Formula; Space group; Case; Method; Remark; Result
(110) Sr4ZnIn surface; P4/mmm; film thickness 11.2 Å; SOGGA; -; density of states N(E) averaged over approximately EF ± 0.2 eV 0.885 states/eV per atom
RhAuIn4; -; (101)-cut slab, thickness ≈ 7 Å, indexed as {111} in the underlying cubic cell; LDA; doubtful; density of states N(E) averaged over approximately EF ± 0.2 eV 0.502 states/eV per atom
(010) zirconium(IV) telluride surface; C2/m; film thickness 7.7 Å; PBEsol; -; density of states N(E) averaged over approximately EF ± 0.2 eV 0.596 states/eV per atom
(101) TaCu surface; P4/nmm; film thickness 10.4 Å; rVV10; -; density of states N(E) averaged over approximately EF ± 0.2 eV 0.804 states/eV per atom
Hf2PtAu; P21/m; -; HSE06; -; density of states N(E) averaged over approximately EF ± 0.2 eV 0.441 states/eV per atom
(100) Pd8GaTe2 surface; P-1; film thickness 8.1 Å; PBEsol; -; density of states N(E) averaged over approximately EF ± 0.2 eV 0.578 states/eV per atom
Cr5Al; P4/mmm; (101) surface, 8.2 Å film; r²SCAN; doubtful; "density of states N(E) averaged over approximately EF ± 0.2 eV 0.484 states/eV per atom; spin polarization ratio near the Fermi energy -16.27 %; maximum site-projected spin moment 3.770 μB"
(010) Bi2InSbTe6 surface; Imm2; film thickness 12.7 Å; r²SCAN; -; density of states N(E) averaged over approximately EF ± 0.2 eV 0.472 states/eV per atom
(001) La2Sb surface; Pnma; film thickness 10.5 Å; HSE06; -; density of states N(E) averaged over approximately EF ± 0.2 eV 0.872 states/eV per atom
(11-20) Hf4GeC2P surface; P-6m2; film thickness 6.6 Å; HSE06; -; density of states N(E) averaged over approximately EF ± 0.2 eV 0.425 states/eV per atom
Ti2NSb; P63/mmc; -; r²SCAN; -; density of states N(E) averaged over approximately EF ± 0.2 eV 0.481 states/eV per atom
(100) SrRhBi surface; P21/m; film thickness 10.9 Å; r²SCAN; -; density of states N(E) averaged over approximately EF ± 0.2 eV 0.391 states/eV per atom
ZrAu2Ga; Fm-3m; (110) surface, 9.3 Å film; GAM; -; density of states N(E) averaged over approximately EF ± 0.2 eV 0.653 states/eV per atom
(110) LaPt surface; Fm-3m; film thickness 16.8 Å; r²SCAN; -; density of states N(E) averaged over approximately EF ± 0.2 eV 0.588 states/eV per atom
(001) Cu2InSn surface; Pmmn; film thickness 7.1 Å; LDA; doubtful; density of states N(E) averaged over approximately EF ± 0.2 eV 0.382 states/eV per atom
PdAuCuSn2; P3m1; (11-20) surface, 6.6 Å film; AM05; doubtful; density of states N(E) averaged over approximately EF ± 0.2 eV 0.481 states/eV per atom